Calculated properties

A15 Fe by r2SCAN → reflectivity at 450 nm 52 %, reflectivity at 550 nm 59 %, reflectivity at 633 nm 57 %, reflectivity at 650 nm 56 %
SnNiYb (Pnma, No. 62) by r2SCAN → reflectivity at 450 nm 45 %, reflectivity at 550 nm 48 %, reflectivity at 633 nm 51 %, reflectivity at 650 nm 52 %
Hf4ZnN2 (Cmcm) by r2SCAN → reflectivity at 450 nm 48 %, reflectivity at 550 nm 46 %, reflectivity at 633 nm 48 %, reflectivity at 650 nm 49 %
ordered FeRh<sub>2</sub>Ga<sub>0.5</sub>Al<sub>0.5</sub> (P4/mmm, No. 123) by r2SCAN → reflectivity at 450 nm 57 %, reflectivity at 550 nm 56 %, reflectivity at 633 nm 52 %, reflectivity at 650 nm 52 %
Pt<sub>3</sub>IrZr<sub>2</sub>Si<sub>4</sub> (P-4m2, No. 115) by r2SCAN → reflectivity at 450 nm 53 %, reflectivity at 550 nm 52 %, reflectivity at 633 nm 51 %, reflectivity at 650 nm 51 %
TaFeNi2 (P4/mmm) by r2SCAN → reflectivity at 450 nm 57 %, reflectivity at 550 nm 62 %, reflectivity at 633 nm 57 %, reflectivity at 650 nm 56 %
Co<sub>2</sub>Si<sub>3</sub> (P-3m1, No. 164) by r2SCAN → reflectivity at 450 nm 43 %, reflectivity at 550 nm 45 %, reflectivity at 633 nm 44 %, reflectivity at 650 nm 45 %
CuTiSc (P4/nmm, No. 129) by r2SCAN → reflectivity at 450 nm 47 %, reflectivity at 550 nm 62 %, reflectivity at 633 nm 59 %, reflectivity at 650 nm 59 %
Al<sub>2</sub>AuAgLa (I-4m2, No. 119) by r2SCAN → reflectivity at 450 nm 51 %, reflectivity at 550 nm 51 %, reflectivity at 633 nm 55 %, reflectivity at 650 nm 57 %
ZnRuBaP (P4/nmm, No. 129) by r2SCAN → reflectivity at 450 nm 34 %, reflectivity at 550 nm 50 %, reflectivity at 633 nm 51 %, reflectivity at 650 nm 51 %
Ga<sub>2</sub>ZnPdSc<sub>4</sub> (R-3m, No. 166) by r2SCAN → reflectivity at 450 nm 44 %, reflectivity at 550 nm 47 %, reflectivity at 633 nm 49 %, reflectivity at 650 nm 49 %
Pd<sub>8</sub>Ca<sub>3</sub>Sb (R3m, No. 160) by r2SCAN → reflectivity at 450 nm 49 %, reflectivity at 550 nm 51 %, reflectivity at 633 nm 58 %, reflectivity at 650 nm 59 %
BaRh4Sb12 (Im-3) by r2SCAN+rVV10 → reflectivity at 450 nm 58 %, reflectivity at 550 nm 54 %, reflectivity at 633 nm 55 %, reflectivity at 650 nm 55 %
RuNbTa<sub>4</sub> (P4/mmm, No. 123) by r2SCAN → reflectivity at 450 nm 53 %, reflectivity at 550 nm 58 %, reflectivity at 633 nm 62 %, reflectivity at 650 nm 62 %
La<sub>5</sub>Ge<sub>5</sub>Si<sub>2</sub> (C2/m, No. 12) by r2SCAN → reflectivity at 450 nm 50 %, reflectivity at 550 nm 52 %, reflectivity at 633 nm 52 %, reflectivity at 650 nm 52 %
NiCoScSi<sub>2</sub> (I-4m2, No. 119) by r2SCAN → reflectivity at 450 nm 40 %, reflectivity at 550 nm 38 %, reflectivity at 633 nm 48 %, reflectivity at 650 nm 50 %